First-principles data

Formula, Case, Functional, Remark, per-cell infrared absorption intensity for light polarized normal to the surface [km/mol]
α-cristobalite SiO2(101) with a single-silanol density of 4.9 nm⁻², "band of the Hf-O stretch of OH bonded to Hf (mixed with the bend of OH bonded to Hf; one mode per cell) at the reacting site after the step Hf-O-H* + SiMe3(NMe2) → Hf-O-SiMe3* + HNMe2 (earlier: HfCl4 binds at O-H and loses Cl as HCl, then H2O replaces the grafted group's Cl with OH, releasing HCl (three times)), cell area 1.6 nm²", rev-vdW-DF2, not checked against measurements; another conformer than in r2SCAN+rVV10; the product may have lower forms, 1.3